{"formula": "ordered HfZr1.5Ti0.5CN2", "sg": "Amm2, no. 38", "xc": "PBE", "average distance between Ti and its 6 nearest neighbours [Å]": 2.268}